Relaxed structures from a DFT study of Zn on Al's site at the Al core of the 30° Shockley partial in AlAs (F-43m)

They can include metastable forms and reference structures, such as a clean host or a free molecule. Learned potentials proposed many of the starting structures, and made any amorphous part.

The defect in the perfect supercell (Al287As288Zn, net moment 0.9 μB), relaxed in r2SCAN:
576
Lattice="20.8685 -19.675 0 20.8685 19.675 0 0 0 16.0646" pbc="T T T"
As 20.868 -17.216 0.001
Al 23.186 -16.397 0.001
As 16.231 -13.935 0.001
As 23.185 -13.938 0.001
Al 18.55 -13.117 0.001
Al 25.504 -13.119 0.001
As 11.593 -10.657 0.001
As 18.549 -10.657 0.002
As 25.503 -10.66 0.003
Al 13.912 -9.838 0.001
Al 20.869 -9.838 0.002
Al 27.822 -9.839 0
As 13.912 -7.378 0.001
As 20.868 -7.379 0.002
As 27.819 -7.381 0.009
Al 9.274 -6.559 0
Al 16.231 -6.559 0.002
Al 23.188 -6.56 0.002
As 9.274 -4.099 0
As 16.231 -4.099 0.001
As 23.189 -4.101 0.003
As 30.152 -4.107 0.005
Al 4.635 -3.28 0
Al 11.593 -3.279 0
Al 18.551 -3.28 0.002
Al 25.51 -3.283 0.002
As 4.636 -0.821 0
As 11.593 -0.819 0
As 18.55 -0.82 0.001
As 25.508 -0.823 0.003
As 32.462 -0.816 0.009
As 39.419 -0.819 0
Al -0.001 0 0.001
Al 6.955 -0.001 0.001
Al 13.911 0.001 0
Al 20.869 0 0.001
Al 27.828 -0.004 0.002
Al 34.781 0 -0.001
As 6.955 2.458 0.001
As 13.911 2.461 -0.001
As 20.868 2.459 0
As 27.825 2.457 0.002
As 34.782 2.462 0.002
Al 9.273 3.279 0.001
Al 23.187 3.278 0.001
Al 30.144 3.277 0.002
Al 37.1 3.28 0.001
As 9.273 5.737 0
As 23.186 5.738 -0.001
As 30.143 5.738 0.001
Al 25.505 6.558 0
Al 32.462 6.557 0.001
As 25.505 9.017 -0.001
Al 27.823 9.837 0
As 13.905 12.305 0.002
As 27.824 12.296 -0.001
As 23.186 15.576 -0.001
Al 19.709 -16.396 2.009
As 19.708 -13.937 2.01
As 26.664 -13.938 2.009
Al 15.072 -13.117 2.009
Al 22.027 -13.118 2.009
As 15.071 -10.657 2.009
As 22.026 -10.659 2.01
As 28.983 -10.658 2.009
Al 10.434 -9.838 2.009
Al 17.39 -9.838 2.01
Al 24.346 -9.839 2.01
Al 31.303 -9.833 2.004
As 10.434 -7.378 2.008
As 17.39 -7.378 2.01
As 24.343 -7.38 2.013
As 31.304 -7.376 2.01
Al 12.752 -6.558 2.009
Al 19.71 -6.559 2.01
Al 26.663 -6.562 2.012
Al 33.633 -6.568 1.995
As 5.796 -4.099 2.008
As 12.752 -4.099 2.008
As 19.71 -4.1 2.01
As 26.668 -4.101 2.013
As 33.62 -4.102 2.011
Al 8.114 -3.28 2.008
Al 15.072 -3.279 2.009
Al 22.03 -3.281 2.01
Al 28.991 -3.286 2.006
Al 35.936 -3.283 2.003
As 1.159 -0.82 2.009
As 8.114 -0.821 2.009
As 15.071 -0.819 2.008
As 22.029 -0.821 2.01
As 28.986 -0.823 2.012
As 35.94 -0.82 2.009
Al 3.477 0 2.009
Al 10.433 0 2.009
Al 17.39 0 2.008
Al 24.349 -0.002 2.01
Al 31.304 0.001 2.013
Al 38.258 -0.001 2.007
As 3.477 2.459 2.009
As 10.433 2.459 2.009
As 17.39 2.46 2.006
As 24.347 2.457 2.009
As 31.302 2.461 2.012
As 38.258 2.46 2.009
Al 5.796 3.279 2.009
Al 12.751 3.281 2.007
Al 19.708 3.28 2.007
Al 26.666 3.277 2.009
Al 33.622 3.279 2.01
As 12.75 5.74 2.006
As 19.708 5.739 2.005
As 26.665 5.737 2.009
As 33.621 5.739 2.01
Al 8.114 6.559 2.008
Al 15.068 6.56 2.003
Al 22.026 6.559 2.007
Al 28.983 6.557 2.009
As 15.068 9.018 2.005
As 22.026 9.018 2.005
As 28.983 9.017 2.008
Al 17.384 9.842 2.002
Al 24.345 9.837 2.006
As 17.392 12.3 2.006
As 24.345 12.297 2.006
Al 19.708 13.119 2.004
Al 26.664 13.116 2.007
As 19.708 15.578 2.006
Al 22.026 16.396 2.007
As 20.868 -17.216 4.017
Al 23.186 -16.396 4.017
As 16.23 -13.936 4.017
As 23.186 -13.937 4.017
Al 18.549 -13.117 4.018
Al 25.505 -13.118 4.017
As 11.593 -10.657 4.017
As 18.549 -10.658 4.018
As 25.506 -10.659 4.018
Al 13.912 -9.838 4.017
Al 20.868 -9.839 4.018
Al 27.825 -9.838 4.017
As 13.912 -7.378 4.017
As 20.867 -7.379 4.019
As 27.825 -7.379 4.02
Al 9.274 -6.559 4.016
Al 16.231 -6.558 4.018
Al 23.187 -6.56 4.02
Al 30.146 -6.562 4.015
As 9.274 -4.099 4.016
As 16.231 -4.099 4.017
As 23.189 -4.1 4.02
As 30.145 -4.101 4.021
As 37.098 -4.098 4.016
Al 4.636 -3.279 4.016
Al 11.593 -3.279 4.016
Al 18.551 -3.28 4.018
Al 25.509 -3.282 4.019
Al 32.465 -3.283 4.016
As 4.637 -0.82 4.016
As 11.593 -0.82 4.016
As 18.55 -0.821 4.016
As 25.507 -0.822 4.02
As 32.462 -0.821 4.021
As 39.417 -0.82 4.016
Al -0.001 -0.001 4.016
Al 6.955 0 4.017
Al 13.911 0 4.016
Al 20.869 -0.001 4.017
Al 27.827 -0.004 4.019
Al 34.781 -0.002 4.017
As 6.955 2.459 4.017
As 13.911 2.46 4.016
As 20.868 2.459 4.016
As 27.825 2.457 4.019
As 34.781 2.459 4.018
Al 9.274 3.28 4.016
Al 16.23 3.279 4.014
Al 23.187 3.278 4.017
Al 30.143 3.278 4.019
Al 37.099 3.278 4.017
As 9.274 5.738 4.016
As 16.23 5.738 4.013
As 23.187 5.738 4.015
As 30.143 5.739 4.018
Al 11.592 6.56 4.015
Al 18.547 6.559 4.013
Al 25.505 6.557 4.016
Al 32.462 6.558 4.017
As 11.592 9.019 4.016
As 18.548 9.018 4.012
As 25.505 9.017 4.015
Al 13.91 9.84 4.011
Al 20.866 9.839 4.013
Al 27.823 9.837 4.016
As 13.911 12.297 4.023
As 20.869 12.297 4.013
As 27.824 12.296 4.015
Al 16.229 13.116 4.012
Al 23.187 13.117 4.014
As 23.186 15.576 4.015
Al 18.547 16.395 4.015
Al 19.709 -16.397 6.025
As 19.709 -13.937 6.025
As 26.665 -13.937 6.025
Al 15.071 -13.117 6.025
Al 22.028 -13.118 6.025
As 15.071 -10.657 6.025
As 22.027 -10.658 6.026
As 28.984 -10.658 6.026
Al 10.433 -9.838 6.025
Al 17.39 -9.838 6.026
Al 24.347 -9.839 6.026
As 10.433 -7.378 6.024
As 17.389 -7.378 6.026
As 24.347 -7.38 6.028
As 31.302 -7.378 6.029
Al 12.752 -6.558 6.025
Al 19.709 -6.559 6.027
Al 26.668 -6.561 6.028
Al 33.621 -6.56 6.025
As 5.796 -4.099 6.024
As 12.752 -4.099 6.025
As 19.71 -4.099 6.026
As 26.668 -4.101 6.029
As 33.621 -4.1 6.03
Al 8.114 -3.279 6.024
Al 15.071 -3.279 6.025
Al 22.03 -3.28 6.027
Al 28.988 -3.284 6.029
Al 35.94 -3.282 6.026
As 1.159 -0.82 6.024
As 8.115 -0.82 6.024
As 15.071 -0.82 6.024
As 22.028 -0.821 6.026
As 28.986 -0.823 6.029
As 35.94 -0.821 6.026
Al 3.477 0 6.025
Al 10.433 0 6.024
Al 17.39 -0.001 6.024
Al 24.348 -0.002 6.027
Al 31.305 -0.004 6.028
Al 38.258 -0.001 6.024
As 3.477 2.459 6.025
As 10.433 2.459 6.024
As 17.39 2.458 6.023
As 24.346 2.458 6.026
As 31.303 2.457 6.027
As 38.258 2.459 6.025
Al 5.796 3.279 6.025
Al 12.751 3.28 6.024
Al 19.709 3.279 6.023
Al 26.666 3.277 6.026
Al 33.622 3.278 6.026
As 12.751 5.739 6.024
As 19.708 5.738 6.022
As 26.665 5.737 6.025
As 33.621 5.738 6.025
Al 8.115 6.559 6.025
Al 15.07 6.558 6.021
Al 22.027 6.558 6.022
Al 28.983 6.558 6.025
As 15.071 9.016 6.021
As 22.027 9.017 6.021
As 28.983 9.018 6.024
Al 10.435 9.838 6.026
Al 17.388 9.839 6.02
Al 24.346 9.837 6.022
As 17.392 12.297 6.022
As 24.348 12.296 6.022
Al 19.709 13.117 6.021
Al 26.665 13.117 6.023
As 19.708 15.577 6.024
Al 22.026 16.396 6.024
As 20.868 -17.216 8.033
Al 23.187 -16.397 8.033
As 16.231 -13.936 8.033
As 23.187 -13.937 8.033
Al 18.55 -13.117 8.033
Al 25.506 -13.118 8.034
As 11.593 -10.657 8.033
As 18.549 -10.658 8.034
As 25.506 -10.659 8.034
Al 13.912 -9.837 8.033
Al 20.868 -9.838 8.034
Al 27.826 -9.839 8.036
As 13.911 -7.378 8.033
As 20.868 -7.379 8.034
As 27.827 -7.38 8.037
Al 9.274 -6.559 8.032
Al 16.23 -6.558 8.034
Al 23.188 -6.56 8.035
Al 30.149 -6.564 8.043
As 9.274 -4.099 8.032
As 16.231 -4.098 8.034
As 23.189 -4.1 8.036
As 30.147 -4.103 8.04
As 37.098 -4.1 8.034
Al 4.636 -3.279 8.032
Al 11.592 -3.279 8.033
Al 18.55 -3.279 8.034
Al 25.51 -3.282 8.038
Al 32.467 -3.286 8.043
As 4.637 -0.82 8.032
As 11.593 -0.82 8.033
As 18.55 -0.82 8.034
As 25.507 -0.822 8.036
As 32.464 -0.823 8.038
As 39.417 -0.82 8.033
Al -0.001 -0.001 8.033
Al 6.955 0 8.033
Al 13.911 0 8.033
Al 20.869 0 8.034
Al 27.827 -0.004 8.037
Al 34.782 -0.003 8.035
As 6.955 2.459 8.033
As 13.911 2.46 8.032
As 20.868 2.459 8.033
As 27.825 2.456 8.035
As 34.781 2.459 8.034
Al 9.274 3.28 8.033
Al 16.23 3.278 8.03
Al 23.187 3.279 8.033
Al 30.144 3.277 8.034
Al 37.1 3.278 8.033
As 9.274 5.738 8.033
As 16.231 5.735 8.029
As 23.186 5.738 8.032
As 30.143 5.738 8.033
Al 11.593 6.56 8.033
Al 18.548 6.559 8.029
Al 25.505 6.558 8.032
Al 32.462 6.558 8.033
As 11.593 9.018 8.034
As 18.549 9.017 8.029
As 25.505 9.017 8.031
Al 13.913 9.838 8.03
Al 20.867 9.838 8.029
Al 27.823 9.837 8.032
As 13.913 12.296 8.028
As 20.872 12.297 8.028
As 27.824 12.297 8.032
Al 16.23 13.114 8.031
Al 23.188 13.117 8.029
As 23.186 15.576 8.032
Al 18.547 16.394 8.033
Al 19.709 -16.397 10.041
As 19.708 -13.937 10.041
As 26.664 -13.938 10.042
Al 15.072 -13.117 10.041
Al 22.027 -13.118 10.041
As 15.071 -10.657 10.041
As 22.026 -10.659 10.041
As 28.984 -10.658 10.044
Al 10.433 -9.838 10.041
Al 17.39 -9.838 10.042
Al 24.346 -9.839 10.042
As 10.433 -7.378 10.041
As 17.39 -7.378 10.042
As 24.345 -7.38 10.043
Al 12.752 -6.558 10.041
Al 19.709 -6.559 10.043
Al 26.666 -6.562 10.044
As 5.796 -4.099 10.04
As 12.752 -4.098 10.041
As 19.71 -4.099 10.042
As 26.67 -4.102 10.046
Al 8.114 -3.28 10.04
Al 15.071 -3.279 10.042
Al 22.03 -3.28 10.043
Al 35.938 -3.284 10.046
As 1.159 -0.82 10.04
As 8.115 -0.82 10.041
As 15.071 -0.819 10.041
As 22.029 -0.821 10.042
As 28.987 -0.825 10.046
As 35.941 -0.821 10.043
Al 3.477 -0.001 10.041
Al 10.433 0 10.04
Al 17.39 0 10.041
Al 24.349 -0.002 10.044
Al 31.305 -0.003 10.045
Al 38.258 -0.001 10.042
As 3.478 2.458 10.041
As 10.433 2.459 10.04
As 17.39 2.46 10.041
As 24.347 2.458 10.042
As 31.303 2.459 10.043
As 38.259 2.459 10.041
Al 5.796 3.278 10.041
Al 12.751 3.281 10.04
Al 19.708 3.28 10.04
Al 26.666 3.277 10.043
Al 33.622 3.278 10.042
As 12.751 5.739 10.041
As 19.707 5.739 10.039
As 26.665 5.737 10.041
As 33.621 5.739 10.041
Al 8.115 6.559 10.042
Al 15.071 6.558 10.036
Al 22.026 6.559 10.039
Al 28.983 6.557 10.041
As 15.072 9.011 10.036
As 22.026 9.018 10.039
As 28.983 9.017 10.04
Al 10.436 9.84 10.046
Al 17.385 9.841 10.035
Al 24.344 9.838 10.039
As 17.397 12.298 10.036
As 24.345 12.297 10.04
Al 19.709 13.117 10.035
Al 26.663 13.117 10.04
As 19.708 15.576 10.04
Al 22.025 16.396 10.04
As 31.309 -7.378 10.052
Al 33.641 -6.575 10.055
As 33.623 -4.107 10.052
Al 28.993 -3.288 10.053
As 20.868 -17.216 12.049
Al 23.186 -16.397 12.049
As 16.231 -13.935 12.049
As 23.186 -13.938 12.049
Al 18.55 -13.117 12.049
Al 25.504 -13.119 12.05
As 11.593 -10.657 12.049
As 18.549 -10.657 12.05
As 25.503 -10.66 12.05
Al 13.912 -9.838 12.049
Al 20.869 -9.838 12.05
As 13.912 -7.378 12.049
Al 9.274 -6.559 12.049
Al 16.231 -6.558 12.05
As 9.274 -4.099 12.049
As 16.231 -4.099 12.05
Al 4.635 -3.28 12.048
Al 11.593 -3.279 12.049
As 4.636 -0.821 12.049
As 11.593 -0.819 12.049
As 18.55 -0.82 12.05
As 39.419 -0.82 12.049
Al -0.001 -0.001 12.048
Al 6.955 -0.001 12.049
Al 13.911 0.001 12.049
Al 20.869 0 12.05
As 6.955 2.458 12.049
As 13.911 2.461 12.049
As 20.868 2.459 12.049
As 34.782 2.461 12.049
Al 9.273 3.28 12.048
Al 16.23 3.282 12.048
Al 23.187 3.279 12.049
Al 37.1 3.28 12.049
As 9.274 5.737 12.049
As 16.229 5.74 12.048
As 23.186 5.738 12.048
As 30.143 5.738 12.049
Al 11.591 6.567 12.048
Al 18.546 6.562 12.046
Al 25.505 6.558 12.048
Al 32.462 6.558 12.049
As 18.545 9.02 12.046
As 25.505 9.017 12.048
Al 20.863 9.839 12.046
Al 27.823 9.837 12.048
Al 13.91 9.864 12.035
As 20.866 12.298 12.047
As 27.824 12.297 12.048
Al 16.206 13.107 12.035
Al 23.184 13.116 12.047
As 23.186 15.576 12.048
Al 18.541 16.394 12.048
Al 27.823 -9.839 12.053
As 20.868 -7.379 12.05
As 27.823 -7.381 12.051
Al 23.188 -6.56 12.051
Al 30.155 -6.577 12.076
As 23.189 -4.1 12.051
As 30.155 -4.109 12.059
As 37.096 -4.102 12.054
Al 18.551 -3.28 12.05
Al 25.511 -3.283 12.054
Al 32.48 -3.29 12.075
As 25.508 -0.823 12.052
As 32.464 -0.821 12.052
Al 27.828 -0.004 12.054
Al 34.781 -0.001 12.052
As 27.825 2.457 12.051
Al 30.144 3.277 12.051
As 11.593 9.022 12.055
As 13.91 12.299 12.055
Zn 33.614 -6.559 14.044
Al 19.711 -16.394 14.057
As 19.709 -13.935 14.058
As 26.66 -13.943 14.058
Al 15.072 -13.117 14.057
Al 22.028 -13.117 14.057
As 15.071 -10.657 14.057
As 22.027 -10.658 14.058
As 28.975 -10.669 14.059
Al 10.433 -9.838 14.057
Al 17.391 -9.838 14.058
Al 24.346 -9.839 14.058
Al 31.286 -9.818 14.055
As 10.434 -7.378 14.057
As 17.39 -7.378 14.058
As 24.346 -7.38 14.059
As 31.309 -7.384 14.07
Al 12.752 -6.558 14.057
Al 19.709 -6.559 14.059
Al 26.669 -6.564 14.06
As 5.796 -4.099 14.056
As 12.752 -4.099 14.057
As 19.71 -4.1 14.058
As 26.67 -4.103 14.061
As 33.631 -4.102 14.071
Al 8.114 -3.279 14.057
Al 15.072 -3.279 14.058
Al 22.03 -3.281 14.059
Al 28.995 -3.288 14.062
Al 35.919 -3.273 14.055
As 1.158 -0.821 14.057
As 8.115 -0.82 14.057
As 15.071 -0.819 14.057
As 22.029 -0.821 14.058
As 28.988 -0.825 14.061
As 35.949 -0.809 14.058
Al 3.476 -0.002 14.057
Al 10.433 0.001 14.057
Al 17.39 0 14.057
Al 24.349 -0.002 14.059
Al 31.307 -0.004 14.061
Al 38.262 0.006 14.056
As 3.475 2.456 14.057
As 10.433 2.46 14.057
As 17.39 2.46 14.056
As 24.347 2.458 14.058
As 31.303 2.458 14.059
As 38.262 2.465 14.057
Al 5.794 3.275 14.057
Al 12.751 3.283 14.056
Al 19.708 3.281 14.056
Al 26.666 3.277 14.058
Al 33.622 3.278 14.058
As 12.751 5.742 14.056
As 19.707 5.74 14.055
As 26.665 5.737 14.057
As 33.621 5.739 14.057
Al 8.109 6.553 14.057
Al 15.067 6.57 14.053
Al 22.026 6.559 14.056
Al 28.983 6.557 14.057
As 15.062 9.027 14.053
As 22.025 9.018 14.055
As 28.983 9.017 14.056
Al 17.379 9.846 14.052
Al 24.344 9.838 14.055
As 17.38 12.303 14.053
As 24.345 12.297 14.055
Al 19.697 13.116 14.053
Al 26.663 13.116 14.056
As 19.706 15.576 14.056
Al 22.024 16.395 14.056
Al 30.148 -6.574 16.048
Al 32.476 -3.282 16.05
As 37.097 -4.098 16.061
Al 16.229 3.282 16.063
As 16.228 5.741 16.06
Al 11.589 6.566 16.062
Al 18.546 6.562 16.062
As 11.591 9.022 16.06
As 18.545 9.02 16.06
Al 20.863 9.839 16.062
Al 13.905 9.866 16.06
As 20.866 12.298 16.06
Al 16.205 13.112 16.063
Al 23.184 13.117 16.062
Al 18.543 16.396 16.063
